First-principles data

DFT-PBEsol run on FePt2Ag in P4/mmm, on the lattice of FePt2Zn finished: density of electronic states g(E) within roughly 0.2 eV on either side of the Fermi level = 0.660 states/eV per atom, mean magnitude of the group velocity on the Fermi surface = 4.936 10⁵ m/s, spin polarisation in the vicinity of the Fermi level = -28.11 %, maximum spin magnetic moment on a single atom = 2.865 μB, magnetocrystalline anisotropy energy E_MCA (positive favors an easy axis) = 0.895 meV per atom, K_u = 10.45 MJ/m³
AM05 run on V6CoPd in Pm-3 finished: density of electronic states g(E) within roughly 0.2 eV on either side of the Fermi level = 1.307 states/eV per atom
DFT (LDA) run on Ru2CoNiSi4 in Cmmm, ε_biax = +1% in the (010) plane (remark: doubtful: the average over energy may be far from the value at the Fermi level itself, and can even change the other way) finished: density of electronic states g(E) within roughly 0.2 eV on either side of the Fermi level = 0.645 states/eV per atom
DFT (r2SCAN) run on WCo2Ni2Al5 in R3m finished: density of electronic states g(E) within roughly 0.2 eV on either side of the Fermi level = 0.605 states/eV per atom